Simulation summary

Crystal	Space group	Theory	Result
GaPaBr6	C2/m, no. 12	r2SCAN+rVV10	VB effective density of states at 300 K 8.3e+19 cm^-3; energy offset between the first and second valence bands 0.91 eV
Sc2ZrF11	Ibam, no. 72	r2SCAN	VB effective density of states at 300 K 1.1e+20 cm^-3; ΔE to next VB (same spin) 0.06 eV; absolute energy difference between the majority- and minority-spin VBMs 0.04 eV